First-principles data

formula & space group & case & functional & remark & result \\
\hline
β-Ga2O3 & - & defect pair of Ge incorporated on the Ga sublattice and N incorporated on the O sublattice & r²SCAN & Ge_Ga–N_O(+5) is lower with its parts further apart; Ge_Ga–N_O(+5) may not be converged & metastable ε(+4/+5) − Ev -0.12 eV \\
Te-I & - & neutral Te vacancy, Te-rich growth conditions & r2SCAN+rVV10 & - & formation energy before relaxation 1.38 eV; total magnetic moment change ΔM 0.0 μ_B \\
As2 Pd2 Sr1 & I4/mmm & (101) face, As-terminated, with Pd beneath & r²SCAN & - & outward relaxation of surface As atoms relative to the slab center 0.05 Å \\
Si1 Ti1 & Cmcm & (010) face, Ti-terminated, with Si beneath & r²SCAN & - & mean of the two principal surface stresses (tension positive) -0.3 N/m \\